Simulation summary

Formula	Case	Functional	Result
the second transition state in the aqueous cleavage of the Hf-O bond of Hf(OH)3-OTi(OH)3 (a cluster model of doped or mixed HfO2) by H3PO4	3 further explicit waters, etchant at 1 mol/L, a path on which the metal first binds the new group; at this point: H transfer	B3LYP-D4/C-PCM	r(Hf–O_leaving) 2.203 Å; imag. freq. (abs. value) 862 cm^-1
reactant complex of the gas-phase reaction Hf(CH3O)(MeCp)2(CH3) + HOSiH2OSiH2OH → Hf(OSiH2OSiH2OH)(CH3O)(MeCp)2 + CH4	singlet; path: direct proton transfer from the second OH; second reactant: a molecular model of a pair of neighbouring silanols; surface modeled: silica	ωB97X-D3(BJ)	d(Hf–O) for the bond formed by the reaction 4.04 Å; Mayer bond order for the hafnium–oxygen bond established in the course of the reaction 0.03; d(H–C) for the bond formed by the reaction 3.02 Å; Mayer bond order for the hydrogen–carbon bond established in the course of the reaction 0.00; d(H–O) for the bond formed by the reaction 3.25 Å; Mayer bond order for the hydrogen–oxygen bond established in the course of the reaction 0.00
Hf(OSiH₃)₂(OH)–OSiH₃ in aqueous solution	reactant, before attack at the bond written as a dash	B3LYP-D4/C-PCM	r(Hf–O_leaving) 1.974 Å
first intermediate along the pathway for aqueous Hf–O cleavage by HF in HfO₂ modeled as the Hf(OH)₃-OHf(OH)₃ cluster	no further explicit waters, etchant at 1 mol/L, a path on which the metal first binds the new group; at this point: with the bond whole and a new group other than water on the metal	B3LYP-D4/C-PCM	r(Hf–O_leaving) 1.995 Å; d(Hf–F) of the new bond 1.991 Å; bond angle between the newly attached and departing groups 97 °